Simulation summary

[DFT-LDA] Ge₂ZnO₃ (P2₁/m): hole eff. mass (directional harmonic avg.) = 1.058 mₑ
[PET-OMAD-S (machine-learned potential)] Cs₂TlScCl₆ (P4/mmm): minimum optical phonon frequency ω_min at the Γ point (imaginary modes negative) = -139.2 cm-1
[SevenNet-0 (machine-learned potential)] Hf₆Al₂C (Fm3̄m): V/N = 19 Å³/atom
[DFT (PBEsol)] InSbSeTe₂ (C2), on the lattice of BiSbSeTe2 (remark: doubtful: the average over energy may be far from the value at the Fermi level itself, and can even change the other way): DOS within ~0.2 eV of E_F = 0.247 states/eV per atom